First-principles data

r²SCAN+rVV10 run on orthorhombic Na5O2Cl [Cmmm] finished: magnetic moment per atom = 0.00 μ_B/atom
r2SCAN run on hexagonal SrPd3Be2 [P6/mmm] finished: magnetic moment per atom = 0.00 μ_B/atom